Simulation summary

BeCdHgSe3 (beryllium cadmium mercury selenide) (space group Cm, No. 8) by rSCAN -> formation energy from the elements -0.60 eV atom⁻¹
CaMg3Bi2N6 (space group P1) by WC (remark: doubtful: it includes the strain energy of another functional's geometry) -> formation energy from the elements -0.34 eV atom⁻¹